1. La<sub>2</sub>PdAs<sub>2</sub> (#194), Pt<sub>Pd</sub>, sublattice concentration 1/6: r2SCAN density of states N(E) averaged over approximately E<sub>F</sub> ± 0.4 eV 0.214 states/eV per atom
2. Mg<sub>2</sub>Zn<sub>4</sub>Se<sub>5</sub>Te (#8): PBEsol m<sub>e</sub>* 0.12 m0
3. Lu2TiO5 (Cmcm), (001) surface, 10.3 Å film: HSE06 calculated minimum direct band gap 4.522 eV
4. MgNi<sub>6</sub>Ga<sub>8</sub> (#148), (10-11) slab, film thickness 11.2 Å: r2SCAN-L density of states N(E) averaged over approximately E<sub>F</sub> ± 0.2 eV 0.376 states/eV per atom
5. Hf<sub>3</sub>Ru<sub>4</sub>Al (#47): OFR2 atomic volume 16 A^3/atom
6. chalcopyrite zinc germanium diarsenide (#122), W<sub>Zn</sub>, sublattice concentration 1/8: DD-PBE0 calculated occupied-unoccupied gap 0.100 eV
7. Nb<sub>3</sub>B<sub>2</sub> (#127): LDA density of states N(E) averaged over approximately E<sub>F</sub> ± 0.4 eV 0.324 states/eV per atom
8. Pd<sub>2</sub>TlSe<sub>3</sub> (#164): r2SCAN (remark: doubtful: two programs disagree under PBEsol) lattice parameter c 5.972 Å